Task: estimate the LAK on r2SCAN geometries result for a Zn atom (bonded to 4 O; 3.52 Å from the defect) at an O vacancy holding one H (charge +1; as H on metal; the missing O was bonded to 1 In, 2 Ga and 1 Zn; nearest metals Ga at 2.0 Å, Ga at 2.0 Å, Zn at 2.1 Å, In at 2.4 Å and Zn at 3.7 Å) in amorphous InGaZnO4 of low density (5.24 g/cm³) (remark: such values missed their lab check; a learned potential made the glass; the structure isn't a minimum in HSE06).
Answer: C_Q (e²qQ/h) of ⁶⁷Zn 19.9 MHz